First-principles data

Task: estimate the rev-vdW-DF2 result for Y2Al2GeSi [C2/m] (remark: doubtful: it includes the strain energy of another functional's geometry).
Answer: enthalpy of formation -0.69 eV atom⁻¹

Q: What does GGA-PBEsol give for a N dopant on an O site (next to 3 Cd and 3 Zn) in MgCdZnO3 [P3m1, trigonal] (1-in-12 replacement)?
A: The a is 3.094 Å, the c-axis lattice parameter is 7.732 Å, the average distance from the dopant site to its 6 nearest neighbors is 2.215 Å and the volume change per atom is 0.088 %.

Task: estimate the GGA-PBEsol result for the (11-20) surface of α-LiAlO2 [R-3m] (7.0 Å film).
Answer: EA 2.39 eV

Task: estimate the GGA-PBE result for a neutral Al monovacancy (site 3 of 3) in InGa2Al3N6 [Cm, monoclinic] (vs. pure elements, 36 atoms/cell).
Answer: E_f 8.78 eV

Q: What does r2SCAN meta-GGA give for GeGa2Te4 [R3m, rhombohedral] (remark: doubtful)?
A: The electronic DOS in a window of about ±0.2 eV centered on the Fermi energy is 0.229 states/eV per atom.

Q: What does PBE+D3(BJ) give for a two-dimensional (2D) nanosheet of Sb3Ga3Se6TeS2 (remark: doubtful)?
A: The E_vac − E_VBM is 4.91 eV.

Q: What does GGA-PBEsol give for the (0 0 1) facet of NiCu2 [I4/mmm, tetragonal] (t_film = 5.3 Å) (remark: doubtful)?
A: The electronic DOS in a window of about ±0.2 eV centered on the Fermi energy is 0.765 states/eV per atom.

Task: estimate the r2SCAN meta-GGA result for ScAlN2 [Cm].
Answer: enthalpy of formation -1.78 eV atom⁻¹